## Mg-Ti co-doped h-BN-like AlN (8.33% Mg, 8.33% Ti of cation sites), constrained to be planar, Al40Mg4Ti4N48 SQS supercell, one configuration, coherent with wurtzite (0001) at -1% biaxial strain
DFT-PBEsol results
remark: not checked against measurements
energy relative to the wurtzite film: 357.1 meV per formula unit

## vacancy-compensated Zr-doped Al0.75Sc0.25N in the layered hexagonal phase, kept flat, with 6.25% Zr and 2.08% vacancies per cation site, Al32Sc12Zr3N48 SQS supercell, one configuration, coherent with wurtzite (0001) at -1% biaxial strain
HSE06 on r2SCAN+rVV10 geometries results
remark: not checked against measurements
energy relative to the wurtzite film: 253.3 meV per formula unit